{"compound": "Si(100)-(2×1)-H phase with all dimers doubly occupied as H–Si–Si–H", "system": "band of the bend of SiH bonded to three Si (2 modes per cell) at the reacting site before the step Si-H* + AlMe3 → Si-AlMe2* + CH4, 1.2 nm² cell", "method": "r2SCAN+rVV10", "remark": "not checked against measurements; this method's intensities are noisy on Si and Ge, and weak ones by twofold or more", "out-of-plane IR intensity per cell [km/mol]": 0.9}
{"compound": "OH-terminated amorphous SiO2 (4.1 OH nm⁻²)", "system": "band of the rock of CH3 bonded to Si (mixed with the antisymmetric Si-C stretch of CH3 bonded to Si; the 3rd highest in wavenumber of 3 such; 3 modes per cell) at the reacting site after the step O-H* + SiMe3(OEt) → O-SiMe3* + EtOH, 1.5 nm² cell", "method": "r2SCAN+rVV10", "remark": "not checked against measurements; one small patch, and a learned potential made the glass; the product may have lower forms", "out-of-plane IR intensity per cell [km/mol]": 0.3}
{"compound": "β-Si3N4(0001) covered with NH2 (6.0 nm⁻²) and NH (6.0 nm⁻²)", "system": "band of the antisymmetric deformation of CH3 bonded to N (8 modes per cell) at the reacting site after the step N-H* + HfCp(NMe2)3 → N-Hf(C5H5)(NMe2)2* + HNMe2, 1.5 nm² cell", "method": "r2SCAN+rVV10", "remark": "not checked against measurements; the product may have lower forms", "out-of-plane IR intensity per cell [km/mol]": 23}
{"compound": "HfO2(-111) (monoclinic, hydroxylated, terminal OH 2.3/nm², bridging OH 2.3/nm²)", "system": "band of the bend of OH bonded to two Hf (the higher in wavenumber of 2 such; one mode per cell) at the reacting site before the step OH* + CF3COOH → O2CCF3* + H2O, 1.3 nm² cell", "method": "PBEsol", "remark": "not checked against measurements", "out-of-plane IR intensity per cell [km/mol]": 0.0}